First-principles data

compound  symmetry  system  functional  remark  quadrupole coupling constant C$_{Q}$(²⁷Al) [MHz]  spin density integrated over the atom's Voronoi cell [electrons]
wurtzite AlN  P63mc  Ge on Al's site next to a vacancy of N, charge -1, spin 1/2, about Cs symmetry, nucleus: Al with 3 N at 1.94 to 1.98 Å, with the most spin  PBEsol on HSE06 geometries  this charge is never the stable one  5.05  0.160
alpha-Al$_{2}$O$_{3}$  -  La$_\text{Al}$–Ga$_\text{Al}$, charge +1, spin 1/2, about C1 symmetry, nucleus: Al with 6 O at 1.79 to 2.04 Å, 2.0 Å from the atom with the most spin  PBEsol on HSE06 geometries  -  5.31  -0.005